Computed values

Calculations on phosphorus at the sulfur position in Ga1 Rb1 S6 Si2 (P1, No. 1) with DFT (r2SCAN) yield a width of the acceptor-related luminescence band at room temperature of 0.43 eV. With r2SCAN+rVV10, we obtain for phosphorus at the sulfur position in Ag1 Li1 S3 Si1 (C2221, No. 20) a width of the acceptor-related luminescence band at room temperature of 0.40 eV. Calculations on magnesium at the aluminum position in Al10 Be1 C4 N12 Si5 (P3m1, No. 156) with the study of a defect (r2SCAN, along one configuration coordinate) yield a width of the acceptor-related luminescence band at room temperature of 0.57 eV and a HR factor of the defect of 7.5. Calculations on phosphorus at the sulfur position in Be1 S2 Zn1 (Pna21, No. 33) with the study of a defect (r2SCAN, along one configuration coordinate) yield a width of the acceptor-related luminescence band at room temperature of 0.41 eV and a HR factor of the defect of 10.0. With the study of a defect (r2SCAN+rVV10, along one configuration coordinate), we obtain for arsenic at the selenium position in Bi1 Br3 Se4 W2 (P312, No. 149) a width of the acceptor-related luminescence band at room temperature of 0.16 eV. With the study of a defect (r2SCAN+rVV10, along one configuration coordinate), we obtain for nitrogen at the oxygen position in O3 Os1 Ti1 (R-3, No. 148) a width of the acceptor-related luminescence band at room temperature of 0.30 eV and a HR factor of the defect of 4.9. Calculations on germanium at the arsenic position in ordered Ga0.2Al0.8As0.6P0.4 (P21, No. 4) with the study of a defect (r2SCAN, along one configuration coordinate) yield a width of the acceptor-related luminescence band at room temperature of 0.21 eV and a HR factor of the defect of 3.7. With the study of a defect (r2SCAN, along one configuration coordinate), we obtain for P on S's site in LiBe2GaS4 (I-4) a width of the acceptor-related luminescence band at room temperature of 0.48 eV and a HR factor of the defect of 13.4. Calculations on phosphorus at the sulfur position in CH4S6 (R3, No. 146) with the study of a defect (r2SCAN+rVV10, along one configuration coordinate) yield a width of the acceptor-related luminescence band at room temperature of 0.29 eV and a HR factor of the defect of 10.0. Calculations on phosphorus at the sulfur position in sphalerite (ZnS) with the study of a defect (r2SCAN, along one configuration coordinate) yield a width of the acceptor-related luminescence band at room temperature of 0.34 eV and a HR factor of the defect of 11.2. Calculations on Sb on Te's site in Mg2TeSe (I-42d) with the study of a defect (r2SCAN+rVV10, along one configuration coordinate) yield a width of the acceptor-related luminescence band at room temperature of 0.38 eV and a HR factor of the defect of 17.2. Calculations on P on S's site in tetragonal GeS2 (I-42d) with the study of a defect (r2SCAN+rVV10, along one configuration coordinate) yield a width of the acceptor-related luminescence band at room temperature of 0.33 eV and a HR factor of the defect of 8.3. Calculations on P on S's site in MgZnS2 (Pna21) with the study of a defect (r2SCAN, along one configuration coordinate) yield a width of the acceptor-related luminescence band at room temperature of 0.40 eV and a HR factor of the defect of 13.0. Calculations on P on S's site in Cu4TiS4 (I-42m) with the study of a defect (r2SCAN, along one configuration coordinate) yield a width of the acceptor-related luminescence band at room temperature of 0.13 eV. With the study of a defect (r2SCAN+rVV10, along one configuration coordinate), we obtain for antimony at the tellurium position in Be1 Cd1 Te2 (I-42d, No. 122) a width of the acceptor-related luminescence band at room temperature of 0.27 eV and a HR factor of the defect of 8.3. With the study of a defect (r2SCAN+rVV10, along one configuration coordinate), we obtain for N on O's site in ilmenite-type ZnTiO3 (R-3) a width of the acceptor-related luminescence band at room temperature of 0.66 eV and a HR factor of the defect of 16.9.